Calculations on NiRh2Pt (P4mm) with r2SCAN yield a magnetic moment of 0.0 μB/atom.
Calculations on CrPt5As (P4/mmm) with r2SCAN yield a magnetic moment of 0.5 μB/atom.
Calculations on FrFeCr2O8 (P-3) with r2SCAN+U yield a magnetic moment of 0.0 μB/atom.
With r2SCAN+rVV10, we obtain for C₂₀H₄₀CuN₆O₈ (P1̄) a magnetic moment of 0.0 μB/atom.